When an O vacancy with added H and OH near the interface of HfO2/SiO2 on Si0.75Ge0.25(001) strained to Si (interface 1: top Si<sub>0.75</sub>Ge<sub>0.25</sub>(001) face/a-SiO<sub>2</sub>, site 0.1 Å into the SiO<sub>2</sub>) is calculated with r2SCAN (remark: one site in one model; this method missed its lab check), the Si–H bond length in charge state 0 is 1.492 Å, the harmonic Si–H stretching wavenumber in charge state 0 is 2128 cm^-1, the Si-H stretching-mode wavenumber including anharmonicity, charge state 0 is 2045 cm^-1, the harmonic ν(Si-D) at q = 0 is 1531 cm^-1 and the ν<sub>anh</sub>(Si-D), charge 0 is 1488 cm^-1.

We ran r2SCAN on a Si dangling bond (backed by three Si, a centre of the Pb family) with added H near the interface of SiO<sub>2</sub> on fully strained Si<sub>0.75</sub>Ge<sub>0.25</sub>(110) (a<sub>∥</sub> = a_Si) (1.0 Å from interface 1 on the Si<sub>0.75</sub>Ge<sub>0.25</sub> side) (remark: one site in one model; this method missed its lab check) and found that its Si–H bond length in charge state 0 is 1.494 Å, its harmonic Si–H stretching wavenumber in charge state 0 is 2153 cm^-1, its Si-H stretching-mode wavenumber including anharmonicity, charge state 0 is 2084 cm^-1, its harmonic ν(Si-D) at q = 0 is 1549 cm^-1 and its ν<sub>anh</sub>(Si-D), charge 0 is 1513 cm^-1.

When a Si dangling bond (backed by three Si, a model of the Pb1 centre) with added H near the interface of Si<sub>4</sub>O<sub>5</sub>N<sub>2</sub> layer on Si(001) (1.1 Å deep in Si, measured from interface 2) is calculated with r2SCAN (remark: one site in one model; this method missed its lab check), the Si–H bond length in charge state 0 is 1.471 Å, the harmonic Si–H stretching wavenumber in charge state 0 is 2298 cm^-1, the Si-H stretching-mode wavenumber including anharmonicity, charge state 0 is 2238 cm^-1, the harmonic ν(Si-D) at q = 0 is 1653 cm^-1 and the ν<sub>anh</sub>(Si-D), charge 0 is 1622 cm^-1.